First-principles data

compound  symmetry  functional  result
BaGa2(P2O7)2  P-1  r2SCAN meta-GGA  C44 50.8 GPa; C55 42.5 GPa; C66 56.3 GPa; C14 -2.6 GPa; C15 9.3 GPa; C16 -1.0 GPa
Ba8AuSb5  I-4, no. 82  r2SCAN+rVV10  C16 0.1 GPa